Ga₂LiKCs₄F₁₂ [R3̄m]
functional: r2SCAN
volumetric mass density: 4.47 g/cc
energy relative to competing phases: -6 meV atom⁻¹
cohesive energy per atom: 4.16 eV/atom

Al₅IrHf [P4/mmm]
functional: r2SCAN
volumetric mass density: 7.13 g/cc
energy relative to competing phases: 27 meV atom⁻¹
electronic density of states at the Fermi level N(EF): 0.32 per eV per atom

ZrOTe [P4/nmm]
functional: r2SCAN+rVV10
volumetric mass density: 6.53 g/cc
energy relative to competing phases: 21 meV atom⁻¹
cohesive energy per atom: 6.19 eV/atom

MoNb₂Ti₃ [P2₁/m]
functional: r2SCAN
volumetric mass density: 6.93 g/cc
energy relative to competing phases: 23 meV atom⁻¹
cohesive energy per atom: 5.45 eV/atom
electronic density of states at the Fermi level N(EF): 1.07 per eV per atom